Computed values

clean (111) surface of copper, reaction HfCl4 → HfCl3* + Cl* at a full inhibitor layer of butylamine (bound by BuNH2 → C4H10N* + ½ H2; 6.1 per nm²), 10 Pa gas pressure, 1.48 nm² cell; transition-state theory on rev-vdW-DF2//r²SCAN+rVV10 (remark: not checked against measurements; a product has no bond to the surface, and might desorb; an inhibitor lifts off the surface, over an unknown barrier; from a constrained structure, not a true saddle; includes a rearrangement of the surface; the inhibitors move aside, over an unknown barrier; the product can fall back, so it assumes a further step that takes 1 s; with estimated vibrations); lg(r_net / s⁻¹) per site, competing pathways excluded, T = 150 °C: -5.2; lg(r_net / s⁻¹) per site, competing pathways excluded, T = 250 °C: -4.5; lg(r_net / s⁻¹) per site, competing pathways excluded, T = 350 °C: -5.4
amorphous Si3N4 with 4.3 NH2 and 4.3 NH per nm², reaction [C2H3O2]* + Ru(dmpd)2 → dmpd* + [C2H3O2]Ru(dmpd) (Ru(dmpd)2 = bis(2,4-dimethylpentadienyl)ruthenium) at a full inhibitor layer of acetic acid (bound by AcOH + NH2* → C2H3O2* + NH3; 4.3 per nm²), 1.16 nm² cell, gas at 10 Pa; transition-state theory on ωB97M-V//r²SCAN+rVV10 (remark: not checked against measurements; from a constrained structure, not a true saddle; its edge-sharing tetrahedra may be unusually reactive; one patch of a glass that a learned potential made; the final products' energy is unknown; the slab has a lower form; with estimated vibrations); lg(r_net / s⁻¹) per site, competing pathways excluded, T = 150 °C: -58.1; lg(r_net / s⁻¹) per site, competing pathways excluded, T = 250 °C: -47.4; lg(r_net / s⁻¹) per site, competing pathways excluded, T = 350 °C: -40.1
non-crystalline HfO2 with 6.7 surface OH groups per square nanometer, reaction O-H* + HfCp2Me2 → O-Hf(C5H5)Me2* + CpH (HfCp2Me2 = bis(cyclopentadienyl)dimethylhafnium) at a full inhibitor layer of acetylacetone (enol) (bound by Hacac + OH* → C5H7O2* + H2O; 3.3 per nm²), 10 Pa gas pressure, 1.19 nm² cell; transition-state theory on ωB97M-V//r²SCAN+rVV10 (remark: not checked against measurements; from a constrained structure, not a true saddle; one patch of a glass that a learned potential made; the final products' energy is unknown; with estimated vibrations); lg(r_net / s⁻¹) per site, competing pathways excluded, T = 150 °C: -45.7; lg(r_net / s⁻¹) per site, competing pathways excluded, T = 250 °C: -37.5; lg(r_net / s⁻¹) per site, competing pathways excluded, T = 350 °C: -31.9
clean (110) surface of tungsten, reaction Hf(MeCp)2Me(OMe) → Hf(MeCp)2(OMe)* + Me* (Hf(MeCp)2Me(OMe) = methoxo(methyl)bis(methylcyclopentadienyl)hafnium) at a full inhibitor layer of (dimethylamino)trimethylsilane (bound by SiMe3(NMe2) → SiC5H14N* + ½ H2; 2.0 per nm²), less one molecule per cell,, 10 Pa gas pressure, 1.48 nm² cell; transition-state theory on rev-vdW-DF2//r²SCAN+rVV10 (remark: not checked against measurements; from a constrained structure, not a true saddle; the product can fall back, so it assumes a further step that takes 1 s; with estimated vibrations); lg(r_net / s⁻¹) per site, competing pathways excluded, T = 150 °C: 1.3; lg(r_net / s⁻¹) per site, competing pathways excluded, T = 250 °C: 0.1; lg(r_net / s⁻¹) per site, competing pathways excluded, T = 350 °C: -2.6